(B, N)-codoped rock-salt MgO (2 B replacing Mg, 2 N replacing O, 16 formula units), lowest arrangement found, stress-free, space group Cc, pseudocubic axes a ≤ b ≤ c / r²SCAN+rVV10 (remark: not checked against measurements; the rock-salt cell is probably only metastable; includes local shifts around the defects) / average polar shift of Mg in the a direction: 0.059 Å / site-averaged Mg polar displacement δ_b: 0.000 Å / average polar displacement of Mg along c: 0.066 Å / ionic contribution to the polarization based on formal charges: 36.7 μC/cm²